Computed values

InGaZnO4 in the amorphous state, O atom (bonded to 1 In, 2 Ga and 1 Zn; 3.33 Å from the defect) at an O vacancy holding one H (charge -1; as H on metal; the missing O was bonded to 2 In, 1 Ga and 1 Zn; nearest metals In at 1.6 Å, In at 2.0 Å, Zn at 2.2 Å, Ga at 3.3 Å and Ga at 3.4 Å) | r²SCAN (remark: not checked against measurements; a learned potential made the glass; metals trap two of the electrons, and in HSE06 such forms are almost never as stable as charge +1; without the cell's charged background, about 0.2 eV higher per unit of positive charge; with the core hole its sign may differ) | O 1s binding energy shift in the initial-state approximation, relative to the O mean in the pristine film: 0.10 eV | O 1s BE shift (initial state only, same atom, defective minus pristine): -0.30 eV